A 2D sheet of VOCl was studied in DFT (PBEsol), where its density of states within about 0.2 eV of the Fermi energy equals 0.795 states/eV per atom, its spin polarization near the Fermi level equals 99.95 % and its highest spin magnetic moment among all atomic sites equals 1.849 Bohr magnetons.
LaNiSb (P6$_3$/mmc) (+2.4% biaxial strain parallel to (10$\bar{1}$0)) was studied in DFT (PBEsol), where its density of states within about 0.2 eV of the Fermi energy equals 0.541 states/eV per atom, its ΔE vs. the undeformed cell equals 7.756 meV atom⁻¹ and its mean biaxial stress (tension positive) equals 2.241 GPa.
Ti$_2$N$_2$Te (P$\bar{3}$m1) was studied in DFT (PBEsol), where its density of states within about 0.2 eV of the Fermi energy equals 0.317 states/eV per atom, its polycrystalline shear modulus in the Voigt-Reuss-Hill approximation equals 63.82 GPa, its VRH Young's modulus equals 165.1 GPa, its elastic stiffness c11 equals 250.8 GPa, its elastic stiffness c12 equals 154.3 GPa and its elastic stiffness c13 equals 63.45 GPa.
C49 HfGe$_2$ (uniaxial strain ∥ [100]: -1.5%) was studied in DFT (PBEsol), where its density of states within about 0.2 eV of the Fermi energy equals 0.278 states/eV per atom, its ΔE vs. the undeformed cell equals 2.000 meV atom⁻¹ and its uniaxial tensile stress (negative in compression) equals -2.357 GPa.
C40 VSi2 (P6222) (-1% uniaxial strain along [0001]) was studied in TPSS, where its density of states within about 0.2 eV of the Fermi energy equals 0.554 states/eV per atom.
Dy3Zn3Si2Ge (P-62m) was studied in HSE06 hybrid DFT, where its density of states within about 0.2 eV of the Fermi energy equals 0.498 states/eV per atom, its spin polarization near the Fermi level equals 30.07 % and its highest spin magnetic moment among all atomic sites equals 5.118 Bohr magnetons.
La2ScInN (P4/mmm) was studied in BEEF-vdW, where its density of states within about 0.2 eV of the Fermi energy equals 0.899 states/eV per atom, its polycrystalline shear modulus in the Voigt-Reuss-Hill approximation equals 39.36 GPa, its VRH Young's modulus equals 99.61 GPa, its elastic stiffness c11 equals 130.0 GPa, its elastic stiffness c12 equals 14.80 GPa and its elastic stiffness c13 equals 58.63 GPa.
Within DFT (PBEsol), TiTaPt$_2$AlCu$_3$ (Pmm2) (-3% biaxial strain parallel to (001)) is found to have a density of states within about 0.2 eV of the Fermi energy of 0.636 states/eV per atom, a ΔE vs. the undeformed cell of 12.70 meV atom⁻¹ and a mean biaxial stress (tension positive) of -4.829 GPa.